Simulation summary

At the TM level, monoclinic Rh<sub>2</sub>SbAsSe<sub>2</sub> [P2<sub>1</sub>, #4] shows an orientationally averaged effective hole mass (harmonic average) of 0.341 m_0 and a formation energy referenced to the P213 phases of RhSbSe and RhAsSe of 24.39 meV atom⁻¹. According to PBEsol, trigonal Cu<sub>2</sub>Co [P-3m1, #164] has a V/N of 11.1 Å3/atom. At the PBEsol level, MgLu2HfO6 [R-3] shows a second-order elastic constant C<sub>33</sub> of 126.2 GPa, a second-order elastic constant C<sub>44</sub> of 46.33 GPa, a Voigt-Reuss-Hill Poisson ratio ν<sub>VRH</sub> of 0.247, a polycrystalline longitudinal sound velocity of 4.925 km s⁻¹, a S-wave velocity of the polycrystalline material of 2.856 km s⁻¹ and a Debye temperature derived from elastic moduli of 407.8 K. According to DD-RSH-CAM, MgAs2 [I4122] (at 2 GPa) has a calculated direct gap E<sub>g</sub>,dir of 1.458 eV. According to WC, orthorhombic RbAuSeS [Pmc2<sub>1</sub>, #26] has an orientationally averaged effective hole mass (harmonic average) of 4.275 m_0 and a formation energy referenced to the P4/mbm phases of RbAuS<sub>2</sub> and RbAuSe<sub>2</sub> of 2.106 meV atom⁻¹. At the rev-vdW-DF2 level, rhombohedral ordered In<sub>0.5</sub>Ga<sub>0.5</sub>S [R3m, #160] (-2% (0001) biaxial strain) shows a calculated direct gap E<sub>g</sub>,dir of 1.214 eV. At the HSEsol level, tetragonal Nb<sub>4</sub>Rh<sub>4</sub>Ga<sub>2</sub>BiSb [I-4, #82] (in the unit cell of Nb<sub>4</sub>Co<sub>4</sub>Ga<sub>2</sub>BiSb) shows a calculated direct gap E<sub>g</sub>,dir of 0.936 eV. According to PET-MAD-S 1.6 (machine-learned potential), rhombohedral Ba<sub>4</sub>N<sub>2</sub>HI [R-3m, #166] (+0.75% uniaxial deformation along [0001]) has a V/N of 27.9 Å3/atom. According to vdW-DF2, tetragonal Ca<sub>3</sub>AsBrCl<sub>2</sub> [P4/mmm, #123] has a Debye temperature derived from elastic moduli of 316.4 K. According to PBEsol, Ti6BP2 [P-62m] has an electrical resistivity at 300 K of 23.2 μΩ-cm. At the Stillinger-Weber (force field) level, trigonal ordered Zn<sub>0.5</sub>Hg<sub>0.5</sub>Te [P3m1, #156] (remark: without LO-TO splitting) shows a highest optical phonon frequency at Γ of 269 1/cm. At the PET-MAD-S 1.6 (machine-learned potential) level, In2Ga3N5 [Imm2] shows a bulk modulus B<sub>0</sub> of 164 GPa. According to PBEsol, tetragonal MoAuAl [I4mm, #107] (in the unit cell of NbAuAl) has a density of states within about 0.2 eV of the Fermi energy of 0.938 states/eV per atom, a mean carrier speed at the Fermi energy of 2.951 10⁵ m/s, a direction-averaged ω<sub>p</sub> of 4.159 eV, an ab-plane unscreened plasma frequency of 4.664 eV, a Drude ħω_p (c-axis component) of 2.896 eV and a (ρλ)_avg over directions of 10.63 10⁻¹⁶ Ω m². According to LDA, monoclinic Sc<sub>7</sub>InO<sub>12</sub> [Pm, #6] (remark: doubtful: it includes the strain energy of another functional's geometry) has an E<sub>f</sub> of -3.58 eV per atom. According to HSE06, orthorhombic Sn<sub>2</sub>Ge<sub>5</sub>C [Cmm2, #35] has a density of states within about 0.4 eV of the Fermi energy of 0.084 states/eV per atom. According to LDA, tetragonal YCoBN [P4/nmm, #129] has a V/N of 10.7 Å3/atom. At the HISS level, monoclinic Na<sub>2</sub>In<sub>2</sub>OSe<sub>3</sub> [C2, #5] shows a V/N of 25.5 Å3/atom. At the PBEsol level, tetragonal titanium orthosilicate [I4<sub>1</sub>/amd, #141] shows a V/N of 9.7 Å3/atom. According to r²SCAN, rhombohedral SrC<sub>6</sub> [R-3m, #166] has an electrical resistivity at 300 K of 14.4 μΩ-cm. At the r²SCAN-L level, orthorhombic ordered Zn<sub>0.5</sub>Cd<sub>0.25</sub>Hg<sub>0.25</sub>S<sub>0.75</sub>Se<sub>0.25</sub> [Amm2, #38] (+0.75% (100) biaxial strain) shows a V/N of 23.7 Å3/atom. At the LDA level, monoclinic ordered AgBr<sub>0.5</sub>Cl<sub>1.5</sub> [Pm, #6] shows a density of states within about 0.4 eV of the Fermi energy of 0.640 states/eV per atom. At the GW (G0W0 from r²SCAN) level, tetragonal ordered Sn<sub>0.75</sub>Ge<sub>0.25</sub>O<sub>2</sub> [P-4m2, #115] (-1% (110) biaxial strain) shows a calculated band gap E<sub>g</sub> of 3.20 eV. At the PBEsol level, monoclinic CuAg<sub>2</sub>C<sub>3</sub>N<sub>3</sub>S<sub>3</sub> [Cm, #8] ((001) in-plane biaxial strain of +3.6%, no out-of-plane cell relaxation) (remark: without LO-TO splitting) shows a highest optical phonon frequency at Γ of 2153 1/cm. At the r²SCAN level, tetragonal ZrSn<sub>3</sub>O<sub>8</sub> [I-42m, #121] shows a mass per unit volume of 6.959 g/cm³, a mean distance to the closest neighbouring atom of 2.013 angstrom, a cell parameter a of 5.048 angstrom, a lattice parameter c of 10.77 angstrom, an average distance between Zr and its 4 nearest neighbours of 2.094 angstrom and an average distance between Sn and its 4 nearest neighbours of 2.014 angstrom.